crystal & case & method & remark & formation energy referenced to solid Ir [eV] & change in E$_{ads}$ with respect to the pristine surface (positive = less strongly bound) [eV] \\
\hline
atomic iridium on the Ir(111) surface precovered with oxygen at 5.8 atoms/nm² & lateral cell area: 1.03 nm² & RPBE//rev-vdW-DF2 & the same calculation in rev-vdW-DF2 missed its lab check on clean surfaces & 1.28 & -0.44 \\